DFT results

amorphous oxide with a metal composition of In:Ga:Zn = 1:1:4, O atom (neighbours Ga at 1.85 Å (which has 4 O), Zn at 1.93 Å (5 O), Zn at 1.93 Å (4 O)), defect-free quenched configuration #5 by LAK ΔSCF on r2SCAN geometries (remark: not checked against measurements; a learned potential made the glass) -> core-level O 1s binding-energy shift (relative to its element's mean in the defect-free film) 0.15 eV